DFT results

formula; space group; functional; result
Ba6Cu2Al; Immm; r2SCAN; cell volume per atom 41.4 A^3/atom
La3Ti3O8Se2; P2_1/m; r2SCAN+U; CBM effective mass 3.00 mₑ
Ba4Ti2IrO10; Cmce; r2SCAN; "largest sphere-integrated spin magnetic moment 0.45 μ_B; energy of the most stable non-altermagnetic spin configuration with respect to the most stable altermagnetic one -1.8 meV per magnetic atom"
Tl5Np2Cl12; P1; r2SCAN+U; "number of electrons in occupied 3p states per Cl atom 5.4; Cl 3p-band center vs. VBM (occupied states) -2.67 eV"
Ca2As3; P2/c; r2SCAN; formation energy per atom -1.04 eV/atom
Ba2Pd4CuGe3; P-4m2; r2SCAN; "absorption cross section per unit volume of a small sphere in water from 400 to 700 nm 28 μm²/μm³; absorption cross section per unit volume of a small sphere in water from 700 to 1350 nm 7.0 μm²/μm³"
Ca(OH)I·4H2O; P-1; r2SCAN+rVV10; "electron mass 17° off the a-axis 0.35 mₑ; me* at 13° from the (010) plane normal 0.40 mₑ; electron mass 11° off the ab-plane normal 0.47 mₑ"
chromium antimonate; P2_1/c; r2SCAN+U; "number of electrons in occupied 3d states per Cr atom 4.0; Cr 3d-band center vs. VBM (occupied states) -2.19 eV; number of electrons in occupied 5s states per Sb atom 0.7; Sb 5s-band center vs. VBM (occupied states) -9.05 eV; number of electrons in occupied 5p states per Sb atom 1.0; Sb 5p-band center vs. VBM (occupied states) -5.87 eV"
PrPt4B; P6/mmm; r2SCAN; density of states at the Fermi level 0.28 per eV per atom
Sr2RhAl3; P6_3/mmc; r2SCAN; "bare Drude plasma energy 3.52 eV; lowest principal unscreened plasma frequency 2.78 eV; ħω of the lowest plasmon 12.77 eV; total solar absorptance of an opaque surface 46 %; fraction of daylight transmitted by a 10-nm-thick film 25 %; width of the hyperbolic region 0.00 eV"
AcGaNpO6; P312; r2SCAN+U; cell volume per atom 15.0 A^3/atom
Rb2AmBr6; C2/m; r2SCAN+rVV10; magnetisation μ0M 0.19 T
Pd2Zn; P-3m1; r2SCAN; calculated band gap Eg 0.00 eV
Ca2Cu5Zn4; Fmmm; r2SCAN; "imaginary part of the interband dielectric function at 3 eV 5.8; imaginary part of the interband dielectric function at 5 eV 4.6"
Ba4TiIr3O12; R-3m; r2SCAN; "Ba 5d projected DOS at the Fermi level (states/eV per Ba atom) 0.034; Ti 3d projected DOS at the Fermi level (states/eV per Ti atom) 0.017; Ir 5d projected DOS at the Fermi level (states/eV per Ir atom) 1.06; O 2p projected DOS at the Fermi level (states/eV per O atom) 0.27"
brownmillerite-type Ca2MnGaO5; Ima2; HSE06; "density of states effective mass of holes 1.0 mₑ; Nv at 300 K 2.6e+19 cm⁻³"